Simulation summary

hydroxylated monoclinic HfO₂(1̄11) surface (2.3 terminal OH/nm², 2.3 bridging OH/nm²), surface O atom (bonded to 2 Hf, and to Si of the adsorbate; 0.5 Å below the adsorbate-free surface's top heavy atom) beside reacted Si2Cl6 (split into Cl5Si2 (on Hf and O) and Cl (on Hf)), adsorption density 0.76 nm⁻² by r²SCAN+rVV10 (remark: other products may be lower) → minimum bond distance r_min(O–Hf) 2.18 Å, longest O–Hf bond 2.21 Å, O–Si bond length to the adsorbate 1.62 Å